Simulation summary

r²SCAN run on NbMoSe2Te2 (space group P-6m2), Ta substituting for Nb, 1 in 4 (remark: doubtful: the cells may differ in a second way, such as a distortion that only some of them made, so their differences needn't come from the stated change) finished: average DOS within approximately ±0.4 eV of the Fermi level = 0.557 states/eV per atom
WC run on HgPb7Te8 (space group Pmmm, No. 47), neutral v_Pb (site 2 of 4), 32-atom supercell, referenced to the pure elements (remark: doubtful: it includes the strain energy of another functional's geometry) finished: energy of formation = 2.21 eV
GAM run on Cu4Ti (space group I4/m, No. 87) finished: calculated band-gap energy = 0.00 eV
HSE run on GdO2 (space group C2/m, No. 12), N_O (4-fold site), substituted fraction x = 1/16 (remark: doubtful) finished: calculated largest gap near EF = 3.506 eV, calculated energy gap between occupied and unoccupied states = 1.597 eV, net spin magnetisation per cell = 55 Bohr magnetons, highest spin moment of any atom = 6.847 Bohr magnetons
rVV10 run on TiZrHf2Se8 (space group C2/m, No. 12), nanosheet, 1 ML finished: ionisation energy = 5.58 eV
LDA run on ZnCd4SeTe4(010) slab (space group Cm, No. 8), 4.5 Å thick film finished: CBM depth below vacuum = 3.51 eV
r2SCAN+rVV10 run on 2Ha-tantalum diselenide finished: average DOS within approximately ±0.4 eV of the Fermi level = 0.629 states/eV per atom
GGA-PBEsol run on Ca4Po3Te (space group Pm-3m, No. 221) (remark: doubtful) finished: relative permittivity εr (electronic contribution, averaged over directions) = 7.683, long-wavelength refractive index n∞ averaged over polarisation directions = 2.772
HSE run on MoNi2Si2 (space group P4/mbm), (100) surface, 10.1 Å film finished: calculated band-gap energy = 0.00 eV
HSE12s run on AuCaSr2(010) slab (space group Pnma, No. 62), 20.6 Å thick film (remark: doubtful: it includes the strain energy of another functional's geometry) finished: γ_surf = 0.42 J/m²
SG4 run on In4N3P (space group P3m1), neutral In vacancy (site 2 of 4), 32-atom cell, from the pure elements (remark: doubtful: it includes the strain energy of another functional's geometry) finished: energy of formation = 4.76 eV
HSE06+D3(BJ) run on TaS2 (space group R-3m), In substituting for Ta, 1 in 8 finished: average DOS within approximately ±0.4 eV of the Fermi level = 0.302 states/eV per atom
LDA run on Al5Ag7Y (space group C2, No. 5) finished: average DOS within approximately ±0.4 eV of the Fermi level = 0.296 states/eV per atom
HSE run on Zn2AgSc(110) slab (space group F-43m, No. 216), 9.0 Å thick film finished: WF = 4.09 eV
HSE run on CdZn3S3Se (space group P3m1), Mg substituting for Cd (next to 4 S), 1 in 8 (remark: doubtful: it includes the strain energy of another functional's geometry) finished: substitution energy E_sub = -1.67 eV
AM05 run on RhCaN (space group P4_2/mmc, No. 131), Ga_Rh, substituted fraction x = 1/8 (remark: doubtful: it includes the strain energy of another functional's geometry) finished: substitution energy E_sub = 0.44 eV
TASK run on Ca3SeC3(11-20) slab (space group P-6m2, No. 187), 10.1 Å thick film finished: calculated band-gap energy = 1.76 eV
r2SCAN+SOC run on SnGaCuSe4 (space group I-4, No. 82), neutral v_Se, 35-atom supercell, referenced to the pure elements (remark: doubtful: it includes the strain energy of another functional's geometry) finished: energy of formation = 1.86 eV
r²SCAN run on TaCrAlC (space group P-6m2) finished: magnetization M = 0.47 Bohr magnetons per atom
B1WC run on MnCa5P4 (space group Cm, No. 8), neutral Mn_Ca (site 3 of 5), 30-atom supercell (remark: not the ground state) finished: calculated largest gap near EF = 1.392 eV, calculated energy gap between occupied and unoccupied states = 1.392 eV, net spin magnetisation per cell = 20 Bohr magnetons, highest spin moment of any atom = 4.443 Bohr magnetons
PET-OMAD-S (machine-learned potential) run on SnPbMg2Te4 (space group P2/m, No. 10) finished: mean atomic volume = 29.0 A^3/atom
LDA run on Cs3SbTe3 (space group R3m, No. 160), Zn_Sb, substituted fraction x = 1/4 finished: calculated largest gap near EF = 1.141 eV, calculated energy gap between occupied and unoccupied states = 0.000 eV
r²SCAN run on Zr8CO3 (space group C2/m), neutral O vacancy (site 1 of 2), 36-atom cell finished: avg. 1NN radial relaxation around the defect (+ outward, − inward) = 0.041 Å, greatest distance moved by any host atom = 0.056 Å
evGW0@PBEsol run on ZnInGaSe3Te (space group P1), neutral Te-on-Se antisite (site 3 of 3), 35-atom cell finished: calculated largest gap near EF = 1.869 eV, calculated energy gap between occupied and unoccupied states = 1.869 eV
r²SCAN run on NiPt2Pd3Ge3 (space group Pm, No. 6) finished: lattice parameter a = 6.470 Å, cell parameter along the b axis = 3.587 Å, cell length c = 6.536 Å
HSE run on CoTiP (space group Pnma, No. 62) finished: average DOS within approximately ±0.4 eV of the Fermi level = 0.218 states/eV per atom
r²SCAN run on Al3InP3Sb (space group Pmm2, No. 25) finished: lattice parameter a = 4.063 Å, cell parameter along the b axis = 4.066 Å, cell length c = 11.51 Å
r²SCAN run on KMnSbI6 (space group P312) finished: highest spin moment of any atom = 4.639 Bohr magnetons
HISS run on ordered Ta1.5Nb1.5Pt (space group R32, No. 155) finished: average DOS within approximately ±0.4 eV of the Fermi level = 0.730 states/eV per atom
GGA-PBEsol run on BiScSr2O6(11-20) slab (space group R-3, No. 148), 11.6 Å thick film finished: CBM depth below vacuum = 4.72 eV
r2SCAN+rVV10 run on ZnNi2Co(10-10) slab (space group R-3m, No. 166), 5.8 Å thick film (remark: doubtful: it includes the strain energy of another functional's geometry) finished: γ_surf = 2.30 J/m²
r²SCAN run on MnZr6Si2 (space group P31m, No. 157), neutral Mn_i, 27-atom supercell, referenced to the pure elements finished: energy of formation = 1.80 eV